DD-RSH-CAM gives As on Zn's site in MgZn7Se8 in F-43m (an ordered alloy, on the 4b site with 4 Se neighbours at a mean 2.47 Å) a nearest-neighbour As–Se distance, charge state +3 of 2.37 angstrom, an As displacement from the ideal lattice site, charge state +3 of 0.01 angstrom, a nearest-neighbour As–Se distance, charge state +2 of 2.47 angstrom, an As displacement from the ideal lattice site, charge state +2 of 0.01 angstrom, a nearest-neighbour As–Se distance, charge state +1 of 2.52 angstrom and an As displacement from the ideal lattice site, charge state +1 of 0.07 angstrom.